Formula & Case & Method & Remark & Quadrupole coupling C_Q of ¹⁷O [MHz] \\
\hline
amorphous Ga2O3 & O atom (bonded to 3 Ga; 2.89 Å from the defect) at an O vacancy holding one H (charge -1; as H on metal; the missing O was bonded to 3 Ga; nearest metals Ga at 1.5 Å, Ga at 1.7 Å, Ga at 2.2 Å, Ga at 2.9 Å and Ga at 3.4 Å) & LAK on r2SCAN geometries & such values missed their lab check; a learned potential made the glass; metals trap two of the electrons, and in HSE06 such forms are almost never as stable as charge +1; includes a lasting rearrangement of the glass & 4.46 \\